{"compound": "tetragonal NaLaTa₂O₇", "space_group": "P4₁22, tetragonal", "method": "DFT (r2SCAN)", "total magnetic moment per atom [μ_B/atom]": 0.0}
{"compound": "tetragonal LiCu₂AsS₄", "space_group": "I-4, tetragonal", "method": "hybrid DFT (HSE06)", "V/N [Å^3/atom]": 19}
{"compound": "Ag3NbS4", "space_group": "P-43m", "system": "(310) surface", "method": "DFT (r2SCAN)", "remark": "may be polar", "specific surface energy [J/m²]": 0.5}
{"compound": "hexagonal RbW₃Te₃", "space_group": "P6₃/m, hexagonal", "method": "r²SCAN+rVV10", "total magnetic moment per atom [μ_B/atom]": 0.0}
{"compound": "orthorhombic Sr₃Al₂N₄", "space_group": "Pnna, orthorhombic", "method": "DFT (r2SCAN)", "K_0 [GPa]": 94}
{"compound": "monoclinic Sc₉V₆C₁₄", "space_group": "C2/m, monoclinic", "method": "DFT (r2SCAN)", "total magnetic moment per atom [μ_B/atom]": 0.0}
{"compound": "rhombohedral LaMoS₃", "space_group": "R-3, rhombohedral", "method": "DFT (r2SCAN)", "density [g/cc]": 3.88, "energy above the lowest-energy combination of other phases [meV atom⁻¹]": 359, "cohesive energy (E_coh) [eV per atom]": 5.03}
{"compound": "hexagonal LaNiSnH₂", "space_group": "P6₃/mmc, hexagonal", "system": "(11-24) slab, NSP calculation", "method": "DFT (r2SCAN)", "specific surface energy [J/m²]": 1.1}
{"compound": "trigonal CaNi₅Pt₄₂", "space_group": "P-3m1, trigonal", "system": "(0001) slab", "method": "RPBE", "ΔE_ads of undissociated H₂O at the RPBE level [eV]": -0.55}
{"compound": "tetragonal Nb₄VS₄", "space_group": "I4/m, tetragonal", "system": "(110) slab", "method": "DFT (r2SCAN)", "non-dissociative H₂ adsorption energy with the r2SCAN functional [eV]": -0.28}
{"compound": "orthorhombic CsSm₂CuSe₄", "space_group": "Cmcm, orthorhombic", "system": "(130) slab, alternative slab cut", "method": "r²SCAN+rVV10", "remark": "may be polar", "specific surface energy [J/m²]": 0.8}
{"compound": "MgS", "space_group": "P63/mmc", "method": "DFT (r2SCAN)", "G [GPa]": 24, "Young's modulus of elasticity [GPa]": 63}
{"compound": "MgRu2Al2", "space_group": "I4/mmm", "method": "DFT-PBEsol", "G [GPa]": 83, "Young's modulus of elasticity [GPa]": 209}
{"compound": "CsGa3Te4", "space_group": "Cmmm", "method": "r²SCAN+rVV10", "G [GPa]": 13, "Young's modulus of elasticity [GPa]": 33}
{"compound": "YPdSb", "space_group": "P63mc", "system": "(10-12) surface", "method": "DFT (r2SCAN)", "remark": "on the Sb side of (10−12), next to Pd and Y", "r2SCAN dissociative adsorption energy of H₂ (adjacent fragments) [eV]": -0.47}
{"compound": "tetragonal NbB", "space_group": "I4₁/amd, tetragonal", "method": "DFT (r2SCAN)", "ΔE_f [eV per atom]": -0.8}